Simulation summary

Task: estimate the LC-ωPBE-D3(BJ)/SMD//B3LYP-D4 result for the aqueous cleavage of the Si-O bond of Si(OH)F2-OSiH3 (a cluster model of SiO2) by H2PO4⁻ (3 further explicit waters, etchant at 1 mol/L, associative path) (remark: this method missed its lab check).
Answer: Gibbs energy of the reactant complex relative to the separated reactants (25 °C) 0.6 kJ/mol, Gibbs energy of the first transition state relative to the separated reactants (Si-O forms, 25 °C) 7.3 kJ/mol, Gibbs energy of the intermediate relative to the separated reactants (adduct, 25 °C) -2.1 kJ/mol, Gibbs energy of the second transition state relative to the separated reactants (Si-O breaks and H transfer, 25 °C) 30.7 kJ/mol and Gibbs energy of the product complex relative to the separated reactants (25 °C) 11.5 kJ/mol

Q: What does LC-ωPBE-D3(BJ)/SMD//B3LYP-D4 give for the Si–N bond-breaking step in wet etching of silicon nitride by aqueous HF (Si(OH)-NH at one corner of a Si4(NH)6 cage cluster, H at the others) (3 extra explicit H2O, [etchant] = 1 M, associative pathway) (remark: this method missed its lab check)?
A: The Gibbs energy of the reactant complex relative to the separated reactants (25 °C) is -8.3 kJ/mol, the Gibbs energy of the first transition state relative to the separated reactants (Si-F forms, 25 °C) is 8.9 kJ/mol, the Gibbs energy of the intermediate relative to the separated reactants (adduct, 25 °C) is -53.4 kJ/mol, the Gibbs energy of the second transition state relative to the separated reactants (Si-N breaks, 25 °C) is -43.8 kJ/mol and the Gibbs energy of the product complex relative to the separated reactants (25 °C) is -106.2 kJ/mol.

Task: estimate the ωB97M-V/SMD//B3LYP-D4 result for the aqueous cleavage of the Si-O bond of SiF3-OH by water (3 further explicit waters, in pure water, associative path) (remark: this method missed its lab check).
Answer: Gibbs energy of the reactant complex relative to the separated reactants (25 °C) 11.5 kJ/mol, Gibbs energy of the first transition state relative to the separated reactants (Si-O forms, 25 °C) 13.8 kJ/mol, Gibbs energy of the first intermediate relative to the separated reactants (adduct, 25 °C) 7.3 kJ/mol, Gibbs energy of the second intermediate relative to the separated reactants (adduct, 25 °C) 8.6 kJ/mol, Gibbs energy of the third transition state relative to the separated reactants (H transfer, 25 °C) 9.4 kJ/mol and Gibbs energy of the third intermediate relative to the separated reactants (adduct, 25 °C) 9.2 kJ/mol

Q: What does ωB97M-V/SMD//B3LYP-D4 give for the aqueous cleavage of the Si-O bond of Si(OH)3-OB(OH)2 (a cluster model of borosilicate glass) by H3PO4 (3 further explicit waters, etchant at 1 mol/L, associative path) (remark: this method missed its lab check)?
A: The Gibbs energy of the reactant complex relative to the separated reactants (25 °C) is 8.3 kJ/mol, the Gibbs energy of the first transition state relative to the separated reactants (Si-O forms, 25 °C) is 44.7 kJ/mol, the Gibbs energy of the intermediate relative to the separated reactants (adduct, 25 °C) is 41.6 kJ/mol, the Gibbs energy of the second transition state relative to the separated reactants (Si-O breaks and H transfer, 25 °C) is 62.3 kJ/mol and the Gibbs energy of the product complex relative to the separated reactants (25 °C) is 18.4 kJ/mol.

Q: What does PBE0-D3(BJ)/SMD//B3LYP-D4 give for the aqueous cleavage of the Ga-N bond of [Ga(OH)3-NH2]⁻ (a cluster model of GaN in an alkali) by H2O2 (keeping its O-O bond) (plus 3 explicit H2O, etchant conc. 1 M, route beginning with attachment of the incoming group to the metal) (remark: this method missed its lab check; includes the metal's uptake of water; the metal may hold too few waters)?
A: The Gibbs energy of the reactant complex relative to the separated reactants (25 °C) is -38.8 kJ/mol, the Gibbs energy of the first transition state relative to the separated reactants (Ga-O forms, 25 °C) is -11.8 kJ/mol, the Gibbs energy of the intermediate relative to the separated reactants (with the bond whole and a new group other than water on the metal, 25 °C) is -37.9 kJ/mol, the Gibbs energy of the second transition state relative to the separated reactants (Ga-N breaks, 25 °C) is -23.0 kJ/mol and the Gibbs energy of the product complex relative to the separated reactants (25 °C) is -46.0 kJ/mol.

Q: What does r2SCAN-D4/SMD//B3LYP-D4 give for the aqueous-phase oxidation of the silicon–germanium bond in SiH2(GeH3)-GeH3 (a model cluster for SiGe) using H2O2 as the oxidant along with NH3 (microsolvated by 3 additional waters, 1 M etchant with its components preassociated, oxidation via a stepwise route) (remark: this method missed its lab check)?
A: The Gibbs energy of the reactant complex relative to the separated reactants (25 °C) is 28.4 kJ/mol, the Gibbs energy of the first transition state relative to the separated reactants (Si-O forms, 25 °C) is 55.4 kJ/mol, the Gibbs energy of the intermediate relative to the separated reactants (adduct, 25 °C) is 42.6 kJ/mol, the Gibbs energy of the second transition state relative to the separated reactants (Ge-O forms, Si-Ge breaks, O-O breaks and 2 H transfers, 25 °C) is 53.1 kJ/mol and the Gibbs energy of the product complex relative to the separated reactants (25 °C) is -388.1 kJ/mol.

Task: estimate the LC-ωPBE-D3(BJ)/SMD//B3LYP-D4 result for the aqueous cleavage of the Si-O bond of Si(OSiH3)2F-OSiH3 (a cluster model of SiO2) by NH3 (3 further explicit waters, etchant at 1 mol/L, associative path) (remark: this method missed its lab check).
Answer: Gibbs energy of the reactant complex relative to the separated reactants (25 °C) 35.1 kJ/mol, Gibbs energy of the first transition state relative to the separated reactants (Si-N forms, 25 °C) 59.3 kJ/mol, Gibbs energy of the first intermediate relative to the separated reactants (adduct, 25 °C) 24.9 kJ/mol, Gibbs energy of the second transition state relative to the separated reactants (Si-O forms, 25 °C) 59.3 kJ/mol, Gibbs energy of the second intermediate relative to the separated reactants (adduct, 25 °C) 42.0 kJ/mol and Gibbs energy of the third transition state relative to the separated reactants (3 H transfers, 25 °C) 73.0 kJ/mol

Q: What does r2SCAN-D4/SMD//B3LYP-D4 give for the aqueous cleavage of the Si-O bond of Si(OH)-O at a corner of the cube Si8O12, whose other corners bear H (a cluster model of SiO2) by HF2⁻ (3 further explicit waters, etchant at 1 mol/L, associative path) (remark: this method missed its lab check)?
A: The Gibbs energy of the reactant complex relative to the separated reactants (25 °C) is 12.3 kJ/mol, the Gibbs energy of the intermediate relative to the separated reactants (adduct, 25 °C) is 6.9 kJ/mol, the Gibbs energy of the second transition state relative to the separated reactants (Si-O breaks and H transfer, 25 °C) is 45.8 kJ/mol and the Gibbs energy of the product complex relative to the separated reactants (25 °C) is 3.1 kJ/mol.

Q: What does PBE0-D3(BJ)/SMD//B3LYP-D4 give for aqueous Ti-O scission with H2O2 as the etching species (no O-O cleavage, Ti(OH)3-OTi(OH)3 cluster for TiO2) (plus 3 explicit H2O, etchant conc. 1 M, route beginning with attachment of the incoming group to the metal) (remark: this method missed its lab check; includes the metal's uptake of water; the metal may hold too few waters; forms with a further bridge, which can be much lower, were left out)?
A: The Gibbs energy of the reactant complex relative to the separated reactants (25 °C) is 0.5 kJ/mol, the Gibbs energy of the first transition state relative to the separated reactants (Ti-O forms, 25 °C) is 15.6 kJ/mol, the Gibbs energy of the first intermediate relative to the separated reactants (with the bond whole and a new group other than water on the metal, 25 °C) is 9.6 kJ/mol, the Gibbs energy of the second transition state relative to the separated reactants (2 H transfers, 25 °C) is 49.5 kJ/mol, the Gibbs energy of the second intermediate relative to the separated reactants (with the bond whole and a new group other than water on the metal, 25 °C) is -14.9 kJ/mol and the Gibbs energy of the third transition state relative to the separated reactants (Ti-O forms and H transfer, 25 °C) is -8.5 kJ/mol.

Q: What does ωB97M-V/C-PCM//B3LYP-D4 give for the oxidative attack of Br2 on the In–As bond of the In(OH)2(H2O)–AsH2 cluster model of InAs in water (1 M etchant, +3 explicit H2O, multi-step oxidation) (remark: this method missed its lab check; includes the metal's uptake of water; the metal may hold too few waters)?
A: The Gibbs energy of the reactant complex relative to the separated reactants (25 °C) is 4.8 kJ/mol, the Gibbs energy of the intermediate relative to the separated reactants (with the bond whole and no new group other than water on the metal after the oxidant has split, 25 °C) is -152.9 kJ/mol and the Gibbs energy of the product complex relative to the separated reactants (25 °C) is -259.2 kJ/mol.

Task: estimate the PBE0-D3(BJ)/SMD//B3LYP-D4 result for the aqueous cleavage of the Si-O bond of Si(OH)F2-OSiH3 (a cluster model of SiO2) by HF2⁻ (6 further explicit waters, etchant at 1 mol/L, associative path) (remark: this method missed its lab check).
Answer: Gibbs energy of the reactant complex relative to the separated reactants (25 °C) 12.1 kJ/mol, Gibbs energy of the first transition state relative to the separated reactants (Si-F forms, 25 °C) 30.1 kJ/mol, Gibbs energy of the first intermediate relative to the separated reactants (adduct, 25 °C) 3.1 kJ/mol, Gibbs energy of the second transition state relative to the separated reactants (Si-F forms and H transfer, 25 °C) 37.0 kJ/mol, Gibbs energy of the second intermediate relative to the separated reactants (adduct, 25 °C) 6.1 kJ/mol and Gibbs energy of the third intermediate relative to the separated reactants (adduct, 25 °C) 7.6 kJ/mol

Q: What does LC-ωPBE-D3(BJ)/SMD//B3LYP-D4 give for aqueous Y-O scission with H2O2 as the etching species (no O-O cleavage, Y(OH)F(H2O)-OY(OH)2(H2O) cluster for Y2O3) (plus 3 explicit H2O, etchant conc. 1 M, route beginning with attachment of the incoming group to the metal) (remark: this method missed its lab check; includes the metal's uptake of water; the metal may hold too few waters; forms with a further bridge, which can be much lower, were left out)?
A: The Gibbs energy of the reactant complex relative to the separated reactants (25 °C) is -52.2 kJ/mol, the Gibbs energy of the first transition state relative to the separated reactants (Y-O forms and H transfer, 25 °C) is -35.8 kJ/mol, the Gibbs energy of the intermediate relative to the separated reactants (with the bond whole and a new group other than water on the metal, 25 °C) is -76.7 kJ/mol, the Gibbs energy of the second transition state relative to the separated reactants (Y-O breaks, 25 °C) is -40.5 kJ/mol and the Gibbs energy of the product complex relative to the separated reactants (25 °C) is -45.5 kJ/mol.

Q: What does r2SCAN-D4/SMD//B3LYP-D4 give for the aqueous GeF3-SiH3 + OH⁻ reaction (Ge–Si cleavage, SiGe cluster model) (3 extra explicit H2O, [etchant] = 1 M, associative pathway) (remark: this method missed its lab check)?
A: The Gibbs energy of the reactant complex relative to the separated reactants (25 °C) is 31.4 kJ/mol, the Gibbs energy of the intermediate relative to the separated reactants (adduct, 25 °C) is -71.9 kJ/mol, the Gibbs energy of the second transition state relative to the separated reactants (Ge-O forms, Ge-Si breaks and H transfer, 25 °C) is 68.9 kJ/mol and the Gibbs energy of the product complex relative to the separated reactants (25 °C) is -96.7 kJ/mol.

Q: What does r2SCAN-D4/SMD//B3LYP-D4 give for OH⁻-induced Ge–Ge cleavage of Ge(GeH3)2(OH)-GeH3 in water (cluster model for Ge) (3 extra explicit H2O, [etchant] = 1 M, associative pathway) (remark: this method missed its lab check)?
A: The Gibbs energy of the reactant complex relative to the separated reactants (25 °C) is 4.5 kJ/mol, the Gibbs energy of the first transition state relative to the separated reactants (Ge-O forms and H transfer, 25 °C) is 29.1 kJ/mol, the Gibbs energy of the first intermediate relative to the separated reactants (adduct, 25 °C) is 32.0 kJ/mol, the Gibbs energy of the second transition state relative to the separated reactants (Ge-Ge breaks, 25 °C) is 64.8 kJ/mol, the Gibbs energy of the second intermediate relative to the separated reactants (with the bond broken and a new group on the center, 25 °C) is 52.2 kJ/mol and the Gibbs energy of the third transition state relative to the separated reactants (H transfer, 25 °C) is 69.0 kJ/mol.

Q: What does DLPNO-CCSD(T)/CBS//B3LYP-D4 plus ωB97M-V/SMD solvation give for aqueous Si–Si hydrolysis of the silicon model cluster SiH2F–SiH3 (in neat water with 3 additional explicit waters, associative route) (remark: this method missed its lab check)?
A: The Gibbs energy of the reactant complex relative to the separated reactants (25 °C) is 21.0 kJ/mol, the Gibbs energy of the first intermediate relative to the separated reactants (adduct, 25 °C) is 83.8 kJ/mol, the Gibbs energy of the second intermediate relative to the separated reactants (with the bond broken and a new group on the center, 25 °C) is 94.7 kJ/mol, the Gibbs energy of the third transition state relative to the separated reactants (3 H transfers, 25 °C) is 94.7 kJ/mol and the Gibbs energy of the product complex relative to the separated reactants (25 °C) is -88.8 kJ/mol.

Q: What does PBE0-D3(BJ)/SMD//B3LYP-D4 give for the aqueous cleavage of the Si-O bond of Si(OH)3-OSi(OH)3 (a cluster model of SiO2) by F⁻ (6 further explicit waters, etchant at 1 mol/L, associative path) (remark: this method missed its lab check)?
A: The Gibbs energy of the reactant complex relative to the separated reactants (25 °C) is -29.4 kJ/mol, the Gibbs energy of the first transition state relative to the separated reactants (Si-F forms, 25 °C) is 17.0 kJ/mol, the Gibbs energy of the intermediate relative to the separated reactants (adduct, 25 °C) is 8.5 kJ/mol, the Gibbs energy of the second transition state relative to the separated reactants (Si-O breaks, 25 °C) is 36.3 kJ/mol and the Gibbs energy of the product complex relative to the separated reactants (25 °C) is -0.7 kJ/mol.

Task: estimate the ωB97M-V/C-PCM//B3LYP-D4 result for the cleavage of the Ge–Ge bond in GeH(GeH3)2-GeH3 (Ge cluster model) by HF in aqueous solution (microsolvated by 3 additional H2O, c(etchant) = 1 mol/L, direct path without an adduct) (remark: this method missed its lab check).
Answer: Gibbs energy of the reactant complex relative to the separated reactants (25 °C) 47.0 kJ/mol, Gibbs energy of the transition state relative to the separated reactants (Ge-F forms, Ge-Ge breaks and 4 H transfers, 25 °C) 178.5 kJ/mol and Gibbs energy of the product complex relative to the separated reactants (25 °C) 62.3 kJ/mol

Task: estimate the PBE0-D3(BJ)/SMD//B3LYP-D4 result for HF/AcOH-induced Si–Ge scission in SiH2(GeH3)-GeH3 (a cluster mimicking SiGe) in aqueous medium (3 additional explicit water molecules, 1 M preassociated etchant, associative pathway) (remark: this method missed its lab check).
Answer: Gibbs energy of the reactant complex relative to the separated reactants (25 °C) 34.5 kJ/mol, Gibbs energy of the first transition state relative to the separated reactants (Si-F forms and 2 H transfers, 25 °C) 75.5 kJ/mol, Gibbs energy of the first intermediate relative to the separated reactants (adduct, 25 °C) 75.4 kJ/mol, Gibbs energy of the second intermediate relative to the separated reactants (with the bond broken and a new group on the center, 25 °C) 98.9 kJ/mol and Gibbs energy of the product complex relative to the separated reactants (25 °C) -16.1 kJ/mol

Q: What does ωB97M-V/SMD//B3LYP-D4 give for the Ge-Ge bond-breaking step in germanium etching by aqueous F⁻ (cluster model GeH(GeH3)F-GeH3) (3 extra explicit H2O, [etchant] = 1 M, associative pathway) (remark: this method missed its lab check)?
A: The Gibbs energy of the reactant complex relative to the separated reactants (25 °C) is 37.4 kJ/mol, the Gibbs energy of the first intermediate relative to the separated reactants (adduct, 25 °C) is 21.4 kJ/mol, the Gibbs energy of the third transition state relative to the separated reactants (H transfer, 25 °C) is 125.7 kJ/mol and the Gibbs energy of the product complex relative to the separated reactants (25 °C) is 13.2 kJ/mol.

Task: estimate the r2SCAN-D4/SMD//B3LYP-D4 result for the Sn(OH)3-NHSn(OH)3 + OH⁻ reaction in water (Sn–N cleavage, cluster model of an oxidized Sn nitride surface) (hydrolysis in 1 M etchant with 3 extra explicit solvent waters) (remark: this method missed its lab check; includes the metal's uptake of water; the metal may hold too few waters; forms with a further bridge, which can be much lower, were left out).
Answer: Gibbs energy of the reactant complex relative to the separated reactants (25 °C) -152.3 kJ/mol, Gibbs energy of the transition state relative to the separated reactants (Sn-N breaks, 25 °C) -97.8 kJ/mol and Gibbs energy of the product complex relative to the separated reactants (25 °C) -151.5 kJ/mol

Task: estimate the ωB97M-V/C-PCM//B3LYP-D4 result for water attack on Ge(SiH3)(OH)2–H (molecular model of SiGe) with Ge–H bond scission in the aqueous phase (in neat water with 3 additional explicit waters, associative route) (remark: this method missed its lab check).
Answer: Gibbs energy of the reactant complex relative to the separated reactants (25 °C) 9.4 kJ/mol, Gibbs energy of the intermediate relative to the separated reactants (adduct, 25 °C) 100.8 kJ/mol, Gibbs energy of the second transition state relative to the separated reactants (Ge-H breaks and H transfer, 25 °C) 141.1 kJ/mol and Gibbs energy of the product complex relative to the separated reactants (25 °C) -13.9 kJ/mol

Q: What does LC-ωPBE-D3(BJ)/SMD//B3LYP-D4 give for the reaction Si(SiH3)(OH)F-SiH3 + OH⁻ (Si-Si cleavage, aqueous, Si cluster model) (3 extra explicit H2O, [etchant] = 1 M, associative pathway) (remark: this method missed its lab check)?
A: The Gibbs energy of the reactant complex relative to the separated reactants (25 °C) is -20.6 kJ/mol, the Gibbs energy of the first transition state relative to the separated reactants (Si-O forms and 2 H transfers, 25 °C) is 22.3 kJ/mol, the Gibbs energy of the first intermediate relative to the separated reactants (adduct, 25 °C) is -21.9 kJ/mol, the Gibbs energy of the second transition state relative to the separated reactants (Si-Si breaks, 25 °C) is 10.3 kJ/mol, the Gibbs energy of the second intermediate relative to the separated reactants (with the bond broken and a new group on the center, 25 °C) is -7.0 kJ/mol and the Gibbs energy of the third transition state relative to the separated reactants (H transfer, 25 °C) is -8.3 kJ/mol.

Q: What does ωB97M-V/C-PCM//B3LYP-D4 give for the aqueous cleavage of the Si-O bond of Si(OSiH3)(OH)F-OSiH3 (a cluster model of SiO2) by HF (3 further explicit waters, etchant at 1 mol/L, associative path) (remark: this method missed its lab check)?
A: The Gibbs energy of the reactant complex relative to the separated reactants (25 °C) is 27.2 kJ/mol, the Gibbs energy of the first transition state relative to the separated reactants (Si-F forms and 2 H transfers, 25 °C) is 51.8 kJ/mol, the Gibbs energy of the first intermediate relative to the separated reactants (adduct, 25 °C) is 35.1 kJ/mol, the Gibbs energy of the second transition state relative to the separated reactants (H transfer, 25 °C) is 39.3 kJ/mol, the Gibbs energy of the second intermediate relative to the separated reactants (adduct, 25 °C) is 37.2 kJ/mol and the Gibbs energy of the third transition state relative to the separated reactants (Si-O breaks, 25 °C) is 43.5 kJ/mol.

Q: What does LC-ωPBE-D3(BJ)/SMD//B3LYP-D4 give for wet-chemical Si-Si bond oxidation by aqueous peracetic acid in a SiH2(OH)-Si(SiH3)3 cluster representing silicon (1 M etchant, +3 explicit H2O, multi-step oxidation) (remark: this method missed its lab check)?
A: The Gibbs energy of the reactant complex relative to the separated reactants (25 °C) is 21.9 kJ/mol, the Gibbs energy of the intermediate relative to the separated reactants (adduct, 25 °C) is 75.1 kJ/mol, the Gibbs energy of the second transition state relative to the separated reactants (Si-O forms, Si-Si breaks and O-O breaks, 25 °C) is 94.9 kJ/mol and the Gibbs energy of the product complex relative to the separated reactants (25 °C) is -478.4 kJ/mol.

Task: estimate the DLPNO-CCSD(T)/CBS//B3LYP-D4 plus ωB97M-V/SMD solvation result for the aqueous oxidation of the Si-Si bond of SiH2-SiH2 in the ring SiH2(SiH2)3 (a cluster model of amorphous silicon) by H2O2 (single-step oxidation in 1 M etchant, 3 extra water molecules treated explicitly) (remark: this method missed its lab check).
Answer: Gibbs energy of the reactant complex relative to the separated reactants (25 °C) 30.8 kJ/mol, Gibbs energy of the transition state relative to the separated reactants (2 Si-O bonds form, Si-Si breaks, O-O breaks and 3 H transfers, 25 °C) 114.7 kJ/mol and Gibbs energy of the product complex relative to the separated reactants (25 °C) -505.7 kJ/mol

Task: estimate the LC-ωPBE-D3(BJ)/SMD//B3LYP-D4 result for the Si(SiH3)2(OH)-GeH3 + CH3C(O)OOH reaction in water (Si-Ge bond oxidation, cluster model of SiGe) (1 M etchant, +3 explicit H2O, multi-step oxidation) (remark: this method missed its lab check).
Answer: Gibbs energy of the reactant complex relative to the separated reactants (25 °C) 16.3 kJ/mol, Gibbs energy of the first transition state relative to the separated reactants (Si-O forms and 2 H transfers, 25 °C) 85.0 kJ/mol, Gibbs energy of the intermediate relative to the separated reactants (adduct, 25 °C) 80.5 kJ/mol, Gibbs energy of the second transition state relative to the separated reactants (Ge-O forms, Si-Ge breaks and O-O breaks, 25 °C) 105.4 kJ/mol and Gibbs energy of the product complex relative to the separated reactants (25 °C) -429.9 kJ/mol

Q: What does ωB97M-V/C-PCM//B3LYP-D4 give for the aqueous cleavage of the Si-O bond of Si(OH)2-O in the ring Si(OH)2O(Si(OH)2O) (a cluster model of strained SiO2) by F⁻ (3 extra explicit H2O, [etchant] = 1 M, associative pathway) (remark: this method missed its lab check)?
A: The Gibbs energy of the reactant complex relative to the separated reactants (25 °C) is -5.5 kJ/mol, the Gibbs energy of the first transition state relative to the separated reactants (Si-F forms, 25 °C) is 14.6 kJ/mol, the Gibbs energy of the intermediate relative to the separated reactants (adduct, 25 °C) is -48.2 kJ/mol, the Gibbs energy of the second transition state relative to the separated reactants (Si-O breaks, 25 °C) is -40.2 kJ/mol and the Gibbs energy of the product complex relative to the separated reactants (25 °C) is -78.0 kJ/mol.

Q: What does PBE0-D3(BJ)/SMD//B3LYP-D4 give for the aqueous cleavage of the In-P bond of In(OH)2(H2O)-PH2 (a cluster model of InP) by HF (no further explicit waters, etchant at 1 mol/L, a path on which the metal first binds the new group) (remark: this method missed its lab check; includes the metal's uptake of water; the metal may hold too few waters)?
A: The Gibbs energy of the reactant complex relative to the separated reactants (25 °C) is -34.4 kJ/mol, the Gibbs energy of the first transition state relative to the separated reactants (2 H transfers, 25 °C) is 47.3 kJ/mol, the Gibbs energy of the first intermediate relative to the separated reactants (with the bond whole and no new group other than water on the metal, 25 °C) is 16.4 kJ/mol, the Gibbs energy of the second transition state relative to the separated reactants (In-F forms and H transfer, 25 °C) is 44.2 kJ/mol, the Gibbs energy of the second intermediate relative to the separated reactants (with the bond whole and a new group other than water on the metal, 25 °C) is -0.7 kJ/mol and the Gibbs energy of the third transition state relative to the separated reactants (In-P breaks, 25 °C) is 18.9 kJ/mol.

Task: estimate the ωB97M-V/SMD//B3LYP-D4 result for the Ge(OH)3-NH2 + HF2⁻ reaction in water (Ge–N cleavage, cluster model of an oxidized Ge nitride surface) (3 extra explicit H2O, [etchant] = 1 M, associative pathway) (remark: this method missed its lab check).
Answer: Gibbs energy of the reactant complex relative to the separated reactants (25 °C) 15.8 kJ/mol, Gibbs energy of the first transition state relative to the separated reactants (Ge-F forms, 25 °C) 27.1 kJ/mol, Gibbs energy of the first intermediate relative to the separated reactants (adduct, 25 °C) -26.3 kJ/mol, Gibbs energy of the second transition state relative to the separated reactants (Ge-F forms, 25 °C) -0.9 kJ/mol, Gibbs energy of the second intermediate relative to the separated reactants (adduct, 25 °C) -33.5 kJ/mol and Gibbs energy of the third transition state relative to the separated reactants (Ge-N breaks, 25 °C) -6.4 kJ/mol

Task: estimate the LC-ωPBE-D3(BJ)/SMD//B3LYP-D4 result for the aqueous cleavage of the Si-N bond of Si(OSiH3)2(OH)-NHSiH3 (a cluster model of silicon oxynitride) by acid hydrolysis with H3O⁺ (3 further explicit waters, etchant at 1 mol/L, associative path) (remark: this method missed its lab check).
Answer: Gibbs energy of the reactant complex relative to the separated reactants (25 °C) 31.5 kJ/mol, Gibbs energy of the first transition state relative to the separated reactants (Si-O forms, 25 °C) 52.3 kJ/mol, Gibbs energy of the intermediate relative to the separated reactants (adduct, 25 °C) 30.9 kJ/mol, Gibbs energy of the second transition state relative to the separated reactants (Si-N breaks and H transfer, 25 °C) 47.0 kJ/mol and Gibbs energy of the product complex relative to the separated reactants (25 °C) -24.2 kJ/mol

Task: estimate the ωB97M-V/C-PCM//B3LYP-D4 result for the breaking of the Ge-Sn bond in a cluster model of GeSn, Ge(OH)3-SnH3, on reaction with F⁻ in the aqueous phase (3 extra explicit H2O, [etchant] = 1 M, associative pathway) (remark: this method missed its lab check).
Answer: Gibbs energy of the reactant complex relative to the separated reactants (25 °C) 16.0 kJ/mol, Gibbs energy of the first transition state relative to the separated reactants (Ge-F forms, 25 °C) 26.3 kJ/mol, Gibbs energy of the first intermediate relative to the separated reactants (adduct, 25 °C) 15.5 kJ/mol, Gibbs energy of the second transition state relative to the separated reactants (Ge-Sn breaks, 25 °C) 73.4 kJ/mol, Gibbs energy of the second intermediate relative to the separated reactants (with the bond broken and a new group on the center, 25 °C) 66.4 kJ/mol and Gibbs energy of the third transition state relative to the separated reactants (Ge-O forms, 25 °C) 67.5 kJ/mol

Q: What does ωB97M-V/SMD//B3LYP-D4 give for the reaction GeH(GeH3)F-GeH3 + H2O (Ge-Ge cleavage, aqueous, Ge cluster model) (in neat water with 3 additional explicit waters, associative route) (remark: this method missed its lab check)?
A: The Gibbs energy of the reactant complex relative to the separated reactants (25 °C) is 21.4 kJ/mol, the Gibbs energy of the first intermediate relative to the separated reactants (adduct, 25 °C) is 15.9 kJ/mol, the Gibbs energy of the second transition state relative to the separated reactants (Ge-Ge breaks and H transfer, 25 °C) is 142.4 kJ/mol, the Gibbs energy of the second intermediate relative to the separated reactants (with the bond broken and a new group on the center, 25 °C) is 137.7 kJ/mol and the Gibbs energy of the product complex relative to the separated reactants (25 °C) is 12.7 kJ/mol.